Calculated properties

## 2H-YCuO$_2$ (space group #194), Au-for-Y substitution (Au$_{\mathrm{Y}}$), 1 of 8 replaced
HSEsol results
remark: doubtful
computed largest eigenvalue gap in the neighborhood of the Fermi level: 1.850 eV
experiment: undoped YCuO2 (phase not stated): optical gap = 3.5 eV

## intermetallic Sc$_4$Pt$_2$PdAg (space group #166), Zr-for-Sc substitution (Zr$_{\mathrm{Sc}}$) (8-fold site), 1 of 16 replaced
PET-OMAD-S (machine-learned potential) results
substitutional energy: 0.58 eV

## VNiGa (space group I4mm), neutral Ni vacancy, 27-atom cell, from the pure elements
r2SCAN+rVV10 results
energy of formation: 1.46 eV

## intermetallic Cr$_4$Fe$_5$ (space group #139)
MEAM (force field) results
cell volume per atom: 11.8 Å³/atom

## AgInSTe (space group #9), (010) surface, film thickness 4.3 Å
HSE results
surface energy σ: 0.27 J m-2

## Ca$_2$Sn$_3$O$_8$ (calcium tin oxide) (space group #12)
DD-PBE0 results
computed largest eigenvalue gap in the neighborhood of the Fermi level: 5.457 eV
computed gap between the highest occupied and lowest unoccupied levels: 5.457 eV

## Pb$_4$CdS$_3$Se$_2$ (space group #160), (11$\bar{2}$0) surface, film thickness 4.2 Å
HSE results
computed E$_g$: 2.52 eV

## W$_6$Fe$_7$ mu phase, (10$\bar{1}$1) surface, film thickness 12.0 Å
r²SCAN results
remark: doubtful
workfunction: 4.43 eV

## Bi$_2$O$_3$ (bismuth oxide) (space group #60), (010) surface, film thickness 5.2 Å
r2SCAN+D4 results
IP: 5.26 eV

## Cd$_4$Se$_3$Te (space group #7), Sb-for-Se substitution (Sb$_{\mathrm{Se}}$) (site 1 of 3), 1 of 12 replaced
revPBE0 results
computed largest eigenvalue gap in the neighborhood of the Fermi level: 0.835 eV
computed gap between the highest occupied and lowest unoccupied levels: 0.000 eV
highest spin magnetic moment among all atomic sites: 0.278 μB

## GaAl$_4$PAs$_4$ (space group #1), Si-for-As substitution (Si$_{\mathrm{As}}$) (site 4 of 4), 1 of 12 replaced
r2SCAN+D3(BJ)-ATM results
remark: doubtful
substitutional energy: 2.52 eV

## Ge2SnSiO8 (space group Imm2)
MACE-MPA-0 (machine-learned potential) results
ΔE$_f$: -1.98 eV/atom